Computed values

* tetragonal Mg$_8$Ga$_{16}$Si$_7$CAs$_{32}$ (I$\bar{4}$2m, tetragonal), (2 1 1) surface: r2SCAN (remark: perhaps lowered by a distortion) surface energy σ 0.84 J/m^2
* tetragonal Sn$_4$SbTe$_3$ (I4/mmm, tetragonal), (0 0 1) surface: r2SCAN r2SCAN E$_{ad}$(OH) 0.28 eV, r2SCAN E$_{ad}$(OOH) 3.80 eV, r2SCAN adsorption energy difference (OH minus OOH) -3.517 eV
* orthorhombic HoMoC$_2$ (Pnma, orthorhombic): r2SCAN cell volume per atom 12.8 Å³/atom
* thortveitite-type Sc$_2$Ge$_2$O$_7$: HSEsol calculated band-gap energy 6.42 eV